First-principles data

compound, symmetry, theory, remark, top optical phonon [cm⁻¹]
Au3Cd, Pm-3m, PBEsol, without LO-TO splitting, 148